First-principles data

[r²SCAN] TaNiSi in Pnma, #62: crystallographic density Dx = 11.20 g/cm^3, energy relative to the most stable decomposition products = -48 meV/atom, atomisation energy per atom = 6.44 eV/atom, total density of states (TDOS) at EF = 0.53 per eV per atom